Within r²SCAN, Ga1 In1 O3 (Cm, #8) (uniaxial ε_[010] = +2%, ε_⊥ = 0) is found to have an orientationally averaged effective hole mass (harmonic average) of 1.957 m_0.
Within PBEsol, Cd1 O8 Sc4 Zn1 (F-43m, #216) (remark: doubtful) is found to have an orientationally averaged effective hole mass (harmonic average) of 0.912 m_0.
silica (I4/mmm, #139) (at 9 GPa) was studied in PBE+D3 (remark: doubtful), where its orientationally averaged effective hole mass (harmonic average) equals 1.731 m_0.
Within PBE, lutetium niobate (Cmmm, #65) is found to have an orientationally averaged effective hole mass (harmonic average) of 3.674 m_0.
Within PBEsol, C5 Si3 Ti2 (P3m1, #156) ([0001] axis strained uniaxially by +0.5%) (remark: doubtful) is found to have an orientationally averaged effective hole mass (harmonic average) of 0.858 m_0.
Within PBEsol, Al2 B1 Ga3 N6 (Cm, #8) (at 2 GPa) is found to have an orientationally averaged effective hole mass (harmonic average) of 0.785 m_0.
Mo4S3Se4Te (P3m1) was studied in r²SCAN, where its orientationally averaged effective hole mass (harmonic average) equals 1.136 m_0.
Within PBE, Ba3 O9 Sn1 Ti2 (Cmm2, #35) (remark: doubtful) is found to have an orientationally averaged effective hole mass (harmonic average) of 1.171 m_0.
Within BLYP, Ga1 In3 N5 Sc1 (R3m, #160) is found to have an orientationally averaged effective hole mass (harmonic average) of 0.495 m_0.
Hf2 O8 Ti1 Zr1 (P-4m2, #115) was studied in PBE (remark: doubtful), where its orientationally averaged effective hole mass (harmonic average) equals 1.218 m_0.
Al1 In1 Sb2 (P3m1, #156) ([11-20] axis strained uniaxially by -1%) was studied in LDA, where its orientationally averaged effective hole mass (harmonic average) equals 0.103 m_0, its ΔE vs. the undeformed cell equals 0.714 meV/atom and its axial stress under uniaxial loading (tensile positive) equals -0.745 GPa.
A 2D sheet of lead selenide (in-plane strain: +2.4%, biaxial) was studied in PBEsol, where its orientationally averaged effective hole mass (harmonic average) equals 0.138 m_0, its ΔE vs. the undeformed cell equals 13.05 meV/atom and its average in-plane stress (tensile positive) equals 1.737 N/m.